Compound; System; Theory; Remark; Result
GaN:Sn (P6_3mc, N_Sn = 6.1×10²⁰ cm⁻³, substitutional on 1.39% of the N sublattice); periodically doped with neutral impurities, r2SCAN cell parameters from before doping, excluding SOC; TASK on r²SCAN geometries; not checked against measurements; "calculated mean energy of the lowest minority-spin impurity band in the gap (above the valence band edge) 1.40 eV; calculated bottom of the lowest minority-spin impurity band in the gap (above the valence band edge) 1.36 eV; calculated top of the lowest minority-spin impurity band in the gap (above the valence band edge) 1.42 eV; filling of the lowest minority-spin impurity band in the gap 100 %; share on Sn of the lowest minority-spin impurity band in the gap 34 %; share on Sn's neighbors of the lowest minority-spin impurity band in the gap 22 %"
Cd-doped 4H-SiC (P6₃mc, 3.0×10²¹ cm⁻³, 6.25% of Si sites substituted); neutral dopants periodically arranged on hexagonal sites (4 C neighbors, symmetry 3m), undoped lattice constants from r2SCAN, SOC omitted; TASK on r²SCAN geometries; "not checked against measurements; another form is close in energy, and other methods may prefer it; the valence band edge is ill-defined"; "calculated mean energy of the lowest minority-spin impurity band in the gap (above the valence band edge) 0.37 eV; calculated bottom of the lowest minority-spin impurity band in the gap (above the valence band edge) 0.02 eV; calculated top of the lowest minority-spin impurity band in the gap (above the valence band edge) 1.21 eV; filling of the lowest minority-spin impurity band in the gap 79 %; share on Cd of the lowest minority-spin impurity band in the gap 21 %; share on Cd's neighbors of the lowest minority-spin impurity band in the gap 45 %"
cubic SiC (3C, F-43m) with 3.12% of the silicon atoms replaced by beryllium (1.5×10²¹ cm⁻³); regular array of uncharged dopant atoms, r2SCAN-optimized cell of the undoped host, site point group 3m, spin-orbit effects omitted; HSE06 on r²SCAN geometries; "not checked against measurements; another form is close in energy, and other methods may prefer it; its carriers are neither clearly free nor bound; the valence band edge is ill-defined"; "calculated mean energy of the lowest minority-spin impurity band in the gap (above the valence band edge) 0.20 eV; calculated bottom of the lowest minority-spin impurity band in the gap (above the valence band edge) 0.09 eV; calculated top of the lowest minority-spin impurity band in the gap (above the valence band edge) 0.36 eV; filling of the lowest minority-spin impurity band in the gap 21 %; share on Be of the lowest minority-spin impurity band in the gap 7 %; share on Be's neighbors of the lowest minority-spin impurity band in the gap 28 %"
P-4m2 phase of InAlP2 in which carbon substitutes for 12.5% of the aluminum atoms (1.4×10²¹ dopants per cm³); ordered alloy host, neutral periodic dopants, undoped r2SCAN lattice kept, Wyckoff site symmetry m, no SOC; LAK on r²SCAN geometries; "not checked against measurements; another form is close in energy, and other methods may prefer it; the valence band edge is ill-defined"; "calculated mean energy of the lowest minority-spin impurity band in the gap (above the valence band edge) 0.09 eV; calculated bottom of the lowest minority-spin impurity band in the gap (above the valence band edge) -0.14 eV; calculated top of the lowest minority-spin impurity band in the gap (above the valence band edge) 0.38 eV; filling of the lowest minority-spin impurity band in the gap 100 %; share on C of the lowest minority-spin impurity band in the gap 1 %; share on C's neighbors of the lowest minority-spin impurity band in the gap 48 %"
4H-SiC (P63mc) with Be on 6.25% of the C sites (3.0×10²¹ cm⁻³); periodic array of neutral dopants, site beside 4 Si (quasi-cubic), at the undoped r2SCAN lattice, site symmetry 3m, no spin-orbit coupling; LAK on r²SCAN geometries; "not checked against measurements; another form is close in energy, and other methods may prefer it; the valence band edge is ill-defined"; "calculated mean energy of the lowest minority-spin impurity band in the gap (above the valence band edge) 0.23 eV; calculated bottom of the lowest minority-spin impurity band in the gap (above the valence band edge) -0.58 eV; calculated top of the lowest minority-spin impurity band in the gap (above the valence band edge) 0.96 eV; filling of the lowest minority-spin impurity band in the gap 100 %; share on Be of the lowest minority-spin impurity band in the gap 26 %; share on Be's neighbors of the lowest minority-spin impurity band in the gap 35 %"